formula; symmetry; system; method; remark; result
the gas-phase dissociation TaF4(SMe) → TaF3(SMe) + F; -; -; PBE0-D3(BJ)//ωB97X-D3(BJ); not checked against measurements; bond dissociation energy at 0 K 5.81 eV
CaCdPb; P-62m, No. 189; DFT-r2SCAN optimised crystal structure; LAK; -; "ballistic conductance per area (across the (0001) plane) 0.0836 ×10¹⁵ S/m²; ballistic conductance per area (across the (10-10) plane) 0.105 ×10¹⁵ S/m²; ballistic conductance per area (across the (11-20) plane) 0.105 ×10¹⁵ S/m²; ballistic conductance per area (across the (10-11) plane) 0.0982 ×10¹⁵ S/m²"